Stillinger-Weber (force field) gives trigonal CdZn5Se6 (space group P31m, no. 157) an E_mix (ref. CdSe and ZnSe, both P63mc) of 5.470 meV/atom.